Q: What does GGA-PBE give for PbGe3 (space group P3m1)?
A: The ΔE$_{f}$ is 0.20 eV per atom.

Q: What does PET-OMAD-S (machine-learned potential) give for palladium monosilicide (space group Pm$\bar{3}$m)?
A: The ΔE$_{f}$ is -0.35 eV per atom.
In experiments on PdSi (Pnma), the formation enthalpy is -54 kJ/mol, or -0.28 eV/atom.

Task: estimate the TPSS result for Zn4S2SeTe (space group Pmm2).
Answer: ΔE$_{f}$ -0.62 eV per atom

Task: estimate the PET-OMAD-S (machine-learned potential) result for TaW3Si8 (space group Cmmm).
Answer: ΔE$_{f}$ -0.45 eV per atom

Q: What does GGA-PBE give for BeDy$_{3}$CrS$_{7}$ (space group P6$_{3}$)?
A: The ΔE$_{f}$ is -1.88 eV per atom.

Q: What does vdW-DF-C09 give for Ga$_{4}$Te$_{2}$SeS (space group P3m1)?
A: The ΔE$_{f}$ is -0.45 eV per atom.

Q: What does LAK give for VMo$_{3}$Se$_{8}$ (space group Imm2) (remark: doubtful: it includes the strain energy of another functional's geometry)?
A: The ΔE$_{f}$ is -0.64 eV per atom.

Q: What does TPSS give for ZrTeO$_{5}$ (space group Amm2) (remark: doubtful: it includes the strain energy of another functional's geometry)?
A: The ΔE$_{f}$ is -1.83 eV per atom.

Q: What does PBE+U give for Gd5V2B7 (space group Cmmm)?
A: The ΔE$_{f}$ is 0.04 eV per atom.

Q: What does LDA give for Zn2Sn3O8 (space group C2/m)?
A: The ΔE$_{f}$ is -1.70 eV per atom.

Q: What does PET-OMat-S (machine-learned potential) give for V$_{8}$Al$_{2}$C$_{3}$N$_{3}$ (space group P3m1)?
A: The ΔE$_{f}$ is -0.76 eV per atom.

Task: estimate the GGA-PBEsol result for YMg$_{3}$Si$_{2}$ (space group P6/mmm).
Answer: ΔE$_{f}$ -0.16 eV per atom